First-principles data

LDA gives monoclinic ordered Al2As0.5P0.5Bi [Pm, monoclinic] a mixing enthalpy with respect to R3m Al2AsBi and R3m Al2PBi of 1.340 meV/atom.